a mean-field microkinetic model on optB88-vdW//rev-vdW-DF2 (worse than guessing on published processes) gives thermally driven rhodium ALD on (111)-oriented Rh with (η5-C5H4Et)Rh(1,5-cod) in the first half-cycle and H2O2 in the second (doses: 10 Pa for 2 s then 100 Pa for 10 s, with 5 s purges, cod: 1,5-cyclooctadiene) (remark: this model missed its lab check; the model has no sink for the precursor's carbon, so any that stays limits growth; no sign that the precursor is stable) an atomic layer deposition window, upper temperature (scanned 50–400 °C) of 400 °C.